{"compound": "Si(100)-(2×1) with the dangling bond of every dimer atom saturated by one F", "system": "surface Si atom (bonded to 3 Si, and to N of the adsorbate; 2.7 Å below the adsorbate-free surface's top heavy atom; one of 2 alike) beside reacted NF3 (split into N (on Si) and 3 × F (on Si)), surface coverage 0.85 nm⁻²", "method": "r2SCAN ΔSCF on r2SCAN+rVV10 geometries", "remark": "other products may be lower", "BE(Si 2p3/2) relative to E_vac of the surface prior to adsorption (single-line experimental calibration) [eV]": 106.45, "Si 2p3/2 binding energy shift relative to the substrate peak [eV]": 0.91, "initial-state contribution to the Si 2p3/2 core-level shift relative to the substrate peak [eV]": 0.70, "Si 2p3/2 final-state shift vs. the substrate line [eV]": 0.21}
{"compound": "dried amorphous SiO2, with strained, exposed Si and 1.4 free OH per nm²", "system": "surface Si atom (bonded to 4 O, and to N of the adsorbate; 1.5 Å below the adsorbate-free surface's top heavy atom) beside intact adsorbed SiH2(NEt2)2, coverage 0.69 per nm²", "method": "PBEsol ΔSCF on r2SCAN+rVV10 geometries", "remark": "its lab check passed, but had no case like this; one small patch, and a learned potential made the glass; the surface is metastable, as it has a lower form; at best metastable, as a reacted form is lower", "BE(Si 2p3/2) relative to E_vac of the surface prior to adsorption (single-line experimental calibration) [eV]": 108.75, "Si 2p3/2 binding energy shift relative to the substrate peak [eV]": 0.18}
{"compound": "clean p(2×2)-reconstructed Si0.5Ge0.5(100) surface with asymmetric dimers", "system": "surface Si atom (bonded to Si and 2 Ge, and to As of the adsorbate; 0.4 Å below the adsorbate-free surface's top heavy atom) beside reacted AsH3 (split into AsH2 (on Si) and H (on Si)), surface coverage 0.82 nm⁻²", "method": "r2SCAN ΔSCF on r2SCAN+rVV10 geometries", "remark": "its lab check passed, but had no case like this; one random arrangement of the alloy; other products may be lower", "BE(Si 2p3/2) relative to E_vac of the surface prior to adsorption (single-line experimental calibration) [eV]": 104.09, "Si 2p3/2 binding energy shift relative to the substrate peak [eV]": -0.12, "initial-state contribution to the Si 2p3/2 core-level shift relative to the substrate peak [eV]": -0.16, "Si 2p3/2 final-state shift vs. the substrate line [eV]": 0.04}
{"compound": "amorphous Si3N4 with NH2 and NH surface densities of 4.3 and 4.3 nm⁻², respectively", "system": "Si atom (in a molecule with no bond to the surface; bonded to N and 3 C; one of 2 alike) of intact adsorbed SiMe3(NHSiMe3), surface coverage 0.86 nm⁻²", "method": "PBEsol ΔSCF on r2SCAN+rVV10 geometries", "remark": "its lab check passed, but had no case like this; one small patch, and a learned potential made the glass; the surface is metastable, as it has a lower form", "BE(Si 2p3/2) relative to E_vac of the surface prior to adsorption (single-line experimental calibration) [eV]": 104.36, "Si 2p3/2 binding energy shift relative to the substrate peak [eV]": -0.75}
{"compound": "hydroxylated MgO(111) surface with 13.1 bridging OH groups per nm²", "system": "Si atom (bonded to 2 H and 2 Cl, and to O of the surface) of intact adsorbed SiH2Cl2, surface coverage 1.09 nm⁻²", "method": "PBEsol ΔSCF on r2SCAN+rVV10 geometries", "remark": "its lab check passed, but had no case like this; at best metastable, as a reacted form is lower; a bond of the surface opens", "BE(Si 2p3/2) relative to E_vac of the surface prior to adsorption (single-line experimental calibration) [eV]": 104.79}
{"compound": "adsorbate-free Cu (100) facet", "system": "Si atom (in Cl2HSi; bonded to H and 2 Cl, and to 4 Cu of the surface) of reacted SiHCl3 (split into Cl2HSi (on Cu) and Cl (on Cu)), surface coverage 0.99 nm⁻²", "method": "PBEsol ΔSCF on r2SCAN+rVV10 geometries", "remark": "its lab check passed, but had no case like this; other products may be lower", "EB(Si 2p3/2) (EF = 0, calibrated to one experimental line) [eV]": 101.00}
{"compound": "bare non-crystalline InGaZnO4", "system": "Si atom (in a molecule with no bond to the surface; bonded to 4 C) of intact adsorbed SiMe4, surface coverage 0.86 nm⁻²", "method": "PBEsol ΔSCF on r2SCAN+rVV10 geometries", "remark": "its lab check passed, but had no case like this; one small patch, and a learned potential made the glass", "BE(Si 2p3/2) relative to E_vac of the surface prior to adsorption (single-line experimental calibration) [eV]": 106.11}
{"compound": "adsorbate-free Ir (111) facet", "system": "Si atom (bonded to 2 Cl, and to 3 Ir of the surface) of intact adsorbed SiCl2, surface coverage 0.98 nm⁻²", "method": "PBEsol ΔSCF on r2SCAN+rVV10 geometries", "remark": "its lab check passed, but had no case like this; at best metastable, as a reacted form is lower", "EB(Si 2p3/2) (EF = 0, calibrated to one experimental line) [eV]": 100.50}
{"compound": "hydroxylated α-Al2O3(0001), with 5.1 terminal OH and 5.1 bridging OH per nm²", "system": "Si atom (in C3H9Si; bonded to 3 C, and to O of the surface) of reacted SiMe3Cl (split into C3H9Si (on O) and Cl (on Al)), coverage 0.73 per nm²", "method": "r2SCAN ΔSCF on r2SCAN+rVV10 geometries", "remark": "its lab check passed, but had no case like this; other products may be lower", "BE(Si 2p3/2) relative to E_vac of the surface prior to adsorption (single-line experimental calibration) [eV]": 107.42}
{"compound": "hydroxylated (001) face of anatase-phase TiO2 bearing 4.7 terminal OH groups per square nanometer", "system": "Si atom (in Cl5Si2; bonded to 3 Cl and Si) of the adsorbed product of the step O-H* + Si2Cl6 → O-Si(SiCl3)Cl2* + HCl (SiCl3 = trichlorosilyl), surface coverage 0.78 nm⁻²", "method": "PBEsol ΔSCF on r2SCAN+rVV10 geometries", "remark": "its lab check passed, but had no case like this; the real surface's full reconstruction is left out; the product may have lower forms", "BE(Si 2p3/2) relative to E_vac of the surface prior to adsorption (single-line experimental calibration) [eV]": 107.91}
{"compound": "(111)-oriented CoSi2 with a bare surface ending in the atomic planes Si, Co, Si", "system": "surface Si atom (bonded to 3 Co and 3 Si, and to B of the adsorbate; level with the adsorbate-free surface's top heavy atom) beside intact adsorbed BH3, surface coverage 0.91 nm⁻²", "method": "r2SCAN ΔSCF on r2SCAN+rVV10 geometries", "remark": "its lab check passed, but had no case like this", "EB(Si 2p3/2) (EF = 0, calibrated to one experimental line) [eV]": 98.54, "Si 2p3/2 binding energy shift relative to the substrate peak [eV]": -0.84, "initial-state contribution to the Si 2p3/2 core-level shift relative to the substrate peak [eV]": -0.74, "Si 2p3/2 final-state shift vs. the substrate line [eV]": -0.10}
{"compound": "bare Pnma-NiSi(010) (shortest cell edge along b)", "system": "surface Si atom (bonded to 4 Ni, and to C and Co of the adsorbate; 0.2 Å above the adsorbate-free surface's top heavy atom) beside intact adsorbed CoCp(CO)2, surface coverage 0.89 nm⁻²", "method": "RPBE ΔSCF on r2SCAN+rVV10 geometries", "remark": "its lab check passed, but had no case like this; the thin slab distorts; the surface is metastable, as it has a lower form; partly dissociated, with a bond stretched by over 18%", "EB(Si 2p3/2) (EF = 0, calibrated to one experimental line) [eV]": 99.54, "Si 2p3/2 binding energy shift relative to the substrate peak [eV]": -0.13}
{"compound": "GaN(0001) with 0.75 ML OH and 0.25 ML H2O together capping every top Ga atom", "system": "Si atom (in Cl5Si2; bonded to 2 Cl and Si, and to O of the surface) of the adsorbed product of the step O-H* + Si2Cl6 → O-Si(SiCl3)Cl2* + HCl (SiCl3 = trichlorosilyl), surface coverage 0.95 nm⁻²", "method": "HSE06 ΔSCF on r2SCAN+rVV10 geometries", "remark": "its lab check passed, but had no case like this; the slab has an unscreened polarization field; the surface is metastable, as it has a lower form; the slab's own field lowers the top's lines by roughly 0.2 eV against the substrate's; the product may have lower forms", "BE(Si 2p3/2) relative to E_vac of the surface prior to adsorption (single-line experimental calibration) [eV]": 107.30}